Computed values

Q: What does r²SCAN+rVV10 give for t-phase ZrO₂ (space group P42/nmc) with 6.25 cation% Sr and 6.25 cation% W (zero pressure, one Zr₂₈Sr₂W₂O₆₄ SQS) (remark: not checked against measurements)?
A: The K_VRH is 171 GPa and the GH is 54 GPa.

Task: estimate the DFT (r2SCAN) result for polar orthorhombic (Pca21) Hf0.5Zr0.5O2 with Ag on 6.25% of the cation sites and compensating vacancies on 4.69% of the O sites (stress-free, one quasi-random Hf15Zr15Ag2O61 cell) (remark: not checked against measurements).
Answer: K_VRH 192 GPa and GH 83 GPa

Task: estimate the r²SCAN+rVV10 result for monoclinic P21/c HfO₂ co-doped with Ca (6.25%) and W (6.25%) on the cation sublattice (zero pressure, one Hf₂₈Ca₂W₂O₆₄ SQS) (remark: not checked against measurements).
Answer: K_VRH 173 GPa and GH 96 GPa

Task: estimate the DFT (r2SCAN) result for polar Pca2₁ ZrO₂ with cation-site fractions of 6.25% Mg and 6.25% W (zero pressure, one Zr₂₈Mg₂W₂O₆₄ SQS) (remark: not checked against measurements).
Answer: K_VRH 175 GPa and GH 95 GPa

Q: What does DFT (PBEsol) give for polar Pca2₁ ZrO₂ with cation-site fractions of 3.12% Sr and 6.25% Nb (zero pressure, one Zr₂₉Nb₂SrO₆₄ SQS) (remark: not checked against measurements)?
A: The K_VRH is 197 GPa and the GH is 99 GPa.

Q: What does r²SCAN+rVV10 give for Al:ZrO₂, monoclinic P21/c, with 12.5% of the cations replaced by Al in a cluster of neighbouring sites and compensating vacancies on 3.12% of the O sites (Zr₂₈Al₄O₆₂ supercell, zero stress) (remark: not checked against measurements)?
A: The K_VRH is 191 GPa and the GH is 81 GPa.

Q: What does r²SCAN+rVV10 give for t-phase Hf₀.₅Zr₀.₅O₂ (space group P42/nmc) with 6.25 cation% Mg and 6.25 cation% W (zero pressure, one Hf₁₄Zr₁₄Mg₂W₂O₆₄ SQS) (remark: not checked against measurements; the tetragonal cell is distorted, and is tetragonal only on average)?
A: The K_VRH is 174 GPa and the GH is 51 GPa.

Task: estimate the DFT (r2SCAN) result for polar orthorhombic (Pca21) ZrO2 with Ca on 6.25% of the cation sites and Ta on 12.5% of the cation sites (stress-free, one quasi-random Zr26Ta4Ca2O64 cell) (remark: not checked against measurements).
Answer: K_VRH 191 GPa and GH 96 GPa